the (010) CaLa₂HfO₆ surface (P2₁/c) (thickness t = 11.9 Å) was studied in r2SCAN, where its specific surface energy equals 1.12 J/m^2.
the (100) Sc₂S₂Se surface (Immm) (thickness t = 7.4 Å) was studied in HSE12s, where its conduction band minimum below the vacuum level equals 3.55 eV.
the (110) La₅SnTe₄ surface (I4/m) (thickness t = 14.4 Å) was studied in LDA, where its calculated energy gap equals 0.00 eV.
Within PBEsol+DMFT, ZrNiSi (P4/nmm) is found to have a largest persistent d-electron local moment in the paramagnet of 0.103 μB and a maximum instantaneous local moment of a d shell of 1.000 μB.
Sn4Ge4Se3STe4 (Cm) was studied in r2SCAN+rVV10, where its E_f equals -0.23 eV/atom.
Within rVV10, Ta2WMoO11 (R3m) is found to have an atomic volume of 15.8 Å^3/atom.
Within LDA, CaLaCo₄As₄ (P4/mmm) is found to have a density of states N(E) averaged over approximately E_F ± 0.2 eV of 0.603 states/eV per atom, a spin polarization near the Fermi level of 7.44 % and a largest on-site spin moment of 0.680 μB.
Within HSE06, the (100) surface of CaCoMnGe2 (I-4m2) (7.9 Å film) is found to have a calculated energy gap of 0.00 eV.
the (100) Sr₄Sb₂O surface (I4mm) (thickness t = 12.3 Å) was studied in SCAN+rVV10 (remark: doubtful: it includes the strain energy of another functional's geometry), where its specific surface energy equals 0.89 J/m^2.
Within PBEsol, neutral Zn on the Ga site in SrCa₂Zn₂Ga₂ (R3̄m) (cell size N_atoms = 28) is found to have a density of states N(E) averaged over approximately E_F ± 0.4 eV of 0.498 states/eV per atom.
A Ta substitutional on Nb in NbVSb₄ (Cm) (1 in every 6 substituted) was studied in r2SCAN, where its density of states N(E) averaged over approximately E_F ± 0.4 eV equals 0.302 states/eV per atom.
An Y substitutional on Lu in orthorhombic lanthanum lutetium oxide (1 in every 8 substituted) was studied in r2SCAN+rVV10 (remark: doubtful: it includes the strain energy of another functional's geometry), where its ΔE_sub equals 0.14 eV.
Within HLE17, the (100) surface of SrCo2GeP (I4mm) (7.5 Å film) is found to have an E_vac − E_F of 4.42 eV.
Within r2SCAN, Ta3MoN4 (P2/m) is found to have a θ_D^el of 585.6 K.
InSbO3 (R3m) was studied in HSE06, where its calculated energy gap equals 4.30 eV.
A Cd substitutional on Sn in alpha-PbO2-type tin dioxide (Pbcn) (1 in every 8 substituted) was studied in HSE06, where its unit cell dimension a equals 4.739 Å, its cell parameter along the b axis equals 5.763 Å, its unit-cell parameter c equals 5.264 Å, its mean dopant-site bond length (CN = 6) equals 2.155 Å and its relative variation of the volume per atom equals 1.560 %.